First-principles data

Calculations on Ca₂Au₆Ge₃ (#167) with r²SCAN yield a magnetic moment per atom of 0.00 Bohr magnetons per atom.
With r2SCAN+D4, we obtain for SiAs₂ (#62) a magnetic moment per atom of 0.00 Bohr magnetons per atom.
Calculations on LaYTe₃ (#63) with r²SCAN yield a magnetic moment per atom of 0.00 Bohr magnetons per atom.
Calculations on Cu2CdSn3S8 (R-3m) with r²SCAN yield a magnetic moment per atom of 0.00 Bohr magnetons per atom.
With r²SCAN, we obtain for Co₃Zn₅ (#65) a magnetic moment per atom of 0.57 Bohr magnetons per atom.
With r²SCAN, we obtain for beta-Cu2V2O7 (C2/c) a magnetic moment per atom of 0.00 Bohr magnetons per atom.
With r2SCAN+rVV10, we obtain for Mg₂HgTe₃ (#9) a magnetic moment per atom of 0.00 Bohr magnetons per atom.
With r²SCAN, we obtain for Zn₃O(SO₄)₂ (#11) a magnetic moment per atom of 0.00 Bohr magnetons per atom.